First-principles data

Q: What does HSE06 on r2SCAN geometries give for an O atom (bonded to 2 In and 2 Zn; 3.42 Å from the defect) at an O vacancy holding two H (charge 0; as two H on metals; the missing O was bonded to 3 In and 1 Ga; nearest metals Ga at 1.9 Å, In at 2.3 Å, In at 2.4 Å, In at 2.8 Å and In at 3.6 Å) in underdense amorphous InGaZnO₄ of density 5.53 g/cm³ (remark: such values missed their lab check; a learned potential made the glass; includes a lasting rearrangement of the glass)?
A: The quadrupole coupling C_Q of ¹⁷O is 2.78 MHz.